Computed values

Q: What does r²SCAN give for an O atom (bonded to 2 In and 1 Ga; 3.71 Å from the defect) at an O vacancy holding one H (charge -1; as H on metal; the missing O was bonded to 2 In and 1 Ga; nearest metals Ga at 2.0 Å, In at 2.6 Å, In at 2.9 Å, Ga at 2.9 Å and Zn at 3.3 Å) in low-density a-InGaZnO<sub>4</sub> (ρ = 5.53 g/cm³) (remark: not checked against measurements; a learned potential made the glass; metals trap two of the electrons, and in HSE06 such forms are almost never as stable as charge +1; without the cell's charged background, about 0.2 eV higher per unit of positive charge; with the core hole its sign may differ)?
A: The initial-state contribution to the O 1s binding energy shift from the average over O atoms in the defect-free film is 0.07 eV and the initial-state O 1s core-level binding energy shift relative to the same atom in the defect-free structure is 0.12 eV.